First-principles data

According to r2SCAN+rVV10, P42/mnm RuO2(110) on P-4m2 CdZnTe2(001) [zincblende (100)] (remark: this method failed a lab check: work of separation) has a work of separation of 0.921 J/m².
At the r2SCAN+rVV10 level, molybdenum dioxide (100) [P4₂/mnm] on a tungsten(110) [Im3̄m] substrate, lattice match 2 shows a work of separation of 3.15 J/m², a shortest distance across of 1.90 Å and a contact potential of 1.37 eV.
According to r2SCAN+rVV10, silver chloride (100) [Fm3̄m] on a strontium stannate (010) [Pnma] substrate has a work of separation of 1.33 J/m², a shortest distance across of 2.34 Å and an interface dipole of 0.473 eV.
According to r2SCAN+rVV10, I4/mmm Pt2Si(112) on F-43m YPtSb(110) (remark: this method failed a lab check: work of separation) has a work of separation of 2.25 J/m².
At the r2SCAN+rVV10 level, yttrium phosphide (100) [Fm3̄m] on a MnGa(001) [P4/mmm] substrate shows a work of separation of 2.46 J/m² and a shortest distance across of 2.63 Å.
According to r2SCAN+rVV10, Im-3m Mo(110) on Cmc21 Si2N2O(110) (remark: this method failed a lab check: work of separation) has a work of separation of 2.48 J/m².
At the r2SCAN+rVV10 level, scandium nitride (100) [Fm3̄m] on an aluminum nitride (101̄0) [P6₃mc] substrate shows a work of separation of 1.81 J/m², a shortest distance across of 1.98 Å and an interface dipole of -0.704 eV.
At the r2SCAN+rVV10 level, Pm-3m Sr3SnO(100) on I-42d MgGeAs2(100) (remark: this method failed a lab check: work of separation) shows a work of separation of 1.80 J/m².